Calculated properties

[GGA-PBEsol] CuSe3 (P4/mmm): ΔE_f = 0.10 eV/atom
[GGA-PBEsol] B7CCrV (Pm): minimum first-shell distance around C = 1.689 Å, largest C–ligand distance in the first coordination shell = 1.783 Å
[GGA-PBE] FeNiP6 (C2/m): ΔE_f = -0.44 eV/atom
[PBE+rVV10L] BaAu4S6 (R-3m) (remark: doubtful): density of states within about 0.4 eV of the Fermi energy = 0.548 states/eV per atom
[GGA-PBE] Cd2SeTe (R-3m): density of states within about 0.2 eV of the Fermi energy = 0.324 states/eV per atom, average electron speed at the Fermi level = 4.316 10⁵ m/s
[SCAN] YNbO4 (P-4m2) (remark: doubtful): harmonic average of the effective mass of holes over crystal directions = 1.402 m₀
[GGA-PBEsol] GeHf2O8Si (Cmm2), cell parameters taken from Pb2GeSiO8: computed lowest direct band-gap energy E_dir = 2.242 eV
[GGA-PBE] AgAuSn8 (C222), (001) plane strained biaxially by +0.75% (remark: doubtful): density of states within about 0.2 eV of the Fermi energy = 0.461 states/eV per atom